r²SCAN gives an O atom (of a hydroxyl; neighbours In at 2.12 Å (which has 5 O), In at 2.19 Å (6 O); H at 0.988 Å; 0.99 Å from the defect) at interstitial H (charge +1; as a hydroxyl; nearest metals In at 2.5 Å, In at 2.6 Å, In at 2.7 Å, In at 2.8 Å and In at 3.0 Å) in amorphous In2O3 (remark: such values missed their lab check; a learned potential made the glass) a nuclear quadrupole coupling constant C_Q of ¹⁷O of -5.19 MHz and an asymmetry ηQ of the quadrupole coupling tensor of 0.17.

r²SCAN gives K at the Ta position (K_Ta) in ditantalum nitride (space group P-31m) (remark: not checked against measurements) a K impurity formation energy, referenced to bulk K and bulk Ta of 5.39 eV.

binary-encounter-Bethe (BEB) theory on Hartree-Fock orbitals with an ωB97M-V threshold predicts that gaseous AsH2(hmds) (name: (bis(trimethylsilyl)amino)arsine) (remark: not checked against measurements) has an electron-impact total ionization cross section (TICS) at 10 eV of 0.298 Å², an electron-impact total ionization cross section (TICS) at 12 eV of 1.14 Å², an electron-impact total ionization cross section (TICS) at 15 eV of 3.71 Å², an electron-impact total ionization cross section (TICS) at 20 eV of 10.8 Å², an electron-impact total ionization cross section (TICS) at 30 eV of 20.7 Å² and an electron-impact total ionization cross section (TICS) at 50 eV of 28.5 Å².

HSE06 predicts that an interstitial Mn atom (Mn_i) in 3C-silicon carbide (chemical potentials referenced to the elemental phases) (remark: a lower state may be missing; a hybrid suits this metal reservoir poorly; not checked against measurements) has a defect formation energy at the valence band maximum (q = 0) of 5.61 eV.

HSE06 predicts that Sr on Zr's site in HfZrO4 (space group P-1) (an ordered alloy) has a minimum Sr–O interatomic distance in charge state +1 of 2.25 angstrom, a Sr dopant offset from the lattice site at q = +1 of 0.23 angstrom, a minimum Sr–O interatomic distance in charge state 0 of 2.28 angstrom, a Sr dopant offset from the lattice site at q = 0 of 0.19 angstrom, a minimum Sr–O interatomic distance in charge state -2 of 2.27 angstrom and a Sr dopant offset from the lattice site at q = -2 of 0.10 angstrom.

RPBE + defect scattering theory predicts that a complex of an interstitial O atom and an Y vacancy (O_i–V_Y) in Al2Y (space group Fd-3m) (remark: not checked against measurements) has a residual resistivity increase per at.% of defects, dilute limit of 52.6 μΩ cm per at.%.

RPBE//rev-vdW-DF2 predicts that SiH3CH3* → CH3* + SiH3* on Si-terminated NiSi2(111) with 1.7 PF3 nm⁻² preadsorbed (simulation cell of 1.15 nm² in the surface plane) (remark: not checked against measurements; an adsorbed state may be short-lived) has a reaction energy with each species adsorbed separately of -0.84 eV.

ωB97X-D3(BJ) predicts that the gas-phase protolysis BBr3 + HN(CH3)2 → BBr2N(CH3)2 + HBr has a 298 K reaction entropy at 1 bar of -20.1 J/(mol K) and a zero-point energy correction to the reaction enthalpy of -8.1 kJ mol⁻¹.

HSE06 on r2SCAN geometries gives an O atom (bonded to 1 In, 1 Ga and 2 Zn; 3.87 Å from the defect) at interstitial H (charge +1; as a hydroxyl; nearest metals Zn at 2.4 Å, Zn at 2.6 Å, Ga at 2.6 Å, In at 2.8 Å and Ga at 2.8 Å) in amorphous 1:1:2 indium-gallium-zinc oxide (remark: such values missed their lab check; a learned potential made the glass) a nuclear quadrupole coupling constant C_Q of ¹⁷O of 3.53 MHz.

ωB97X-D3(BJ) predicts that the saddle point for the gas-phase Al(CH3)2Cl + CH3SH → Al(CH3S)(CH3)Cl + CH4 protonolysis reaction (along the singlet reaction coordinate) has a H···C separation in the nascent bond of 1.53 angstrom and a Mayer bond order of the forming H-C bond of 0.28.

CCSD(T)//ωB97X-D3(BJ) predicts that Rh(SiH3)(CO)2⁻ formation from gaseous Rh(SiH3)(CO)3 by electron-induced dipolar dissociation with loss of CO⁺ (remark: not checked against measurements) has a thermodynamic threshold energy at 0 K of 13.71 eV.

PBE0-D3(BJ)/SMD//B3LYP-D4 gives the aqueous oxidation of the Si-H bond of SiH-H on an edge of a ten-atom cage cut from silicon and capped with H, as on a (100) face (a cluster model of silicon) by H2O2 with F⁻ (stepwise oxidation by 1 molar preassociated etchant with 3 added explicit waters) (remark: this method missed its lab check; the change with temperature is unreliable) a log₁₀(k_TST/s⁻¹) per bond (80 °C, [preassociated etchant] = 1 M) of -4.7.

r2SCAN + transition-state theory with a kT/h prefactor gives an In dangling bond (backed by two P and one O) near the interface of Al2O3 on In-terminated InP(001) (0.4 Å into the InP from interface 2, the lower cation-terminated (001) face of InP against Al2O3, total charge 0, reaction: In-H + H′2 → In-H′ + HH′) (remark: one path at one site in one model; the products have a lower arrangement; not checked against measurements) a log10 k_−1 (k_−1 in s⁻¹, reverse step, ZPE-corrected) at 125 °C of 8.2 and a log10 k_−1 (k_−1 in s⁻¹, reverse step, ZPE-corrected) at 400 °C of 10.4.

finite-field PBEsol gives those unreacted Ge-H bonds that were held in place (9 per cell) around the step PH3(g) → PH2* + H* (at two bonded surface atoms (bare Ge and bare Ge)) on Ge(110) covered with hydrogen except at the reacting site (lateral cell size 1.4 nm²) (remark: not checked against measurements; another conformer than in r2SCAN+rVV10; the product may have lower forms; each bond is taken as a local mode) a sum of the infrared intensities of their stretching vibrations after the step, for light polarized along the surface normal of 117 km/mol.

HSE06 gives a complex of N at the O position and an interstitial Li atom (N_O–Li_i) in beta-gallium(III) oxide (charge +1, spin 1/2, on the O site with 3 Ga at a mean 1.87 Å, about C1 symmetry, nucleus: N with 3 Ga at 1.89 to 1.95 Å, part of the defect and with the most spin) an a_iso(¹⁴N) of 34.6 MHz, a nitrogen-14 anisotropic hyperfine parameter (A∥ − a)/2 of 41.5 MHz, a quadrupolar coupling constant CQ for nitrogen-14 of 4.22 MHz, an asymmetry of the EFG tensor of 0.12, a net unpaired spin inside the atomic Voronoi polyhedron of 0.889 electrons and a l = 0 projected spin population in the atom's PAW sphere of 0.024 electrons.

HSE06 predicts that N on B's site in BN (space group F-43m) (charge -1, spin 1/2, about Cs symmetry, nucleus: B with 4 N at 1.54 to 1.56 Å, 4.23 Å from the atom with the most spin, mean of 2 alike) has a ¹¹B quadrupolar coupling constant CQ of 0.16 MHz, a net unpaired spin inside the atomic Voronoi polyhedron of 0.004 electrons, a l = 0 projected spin population in the atom's PAW sphere of 0.001 electrons and a net p-electron spin within the atom's projector augmented-wave sphere of 0.001 electrons.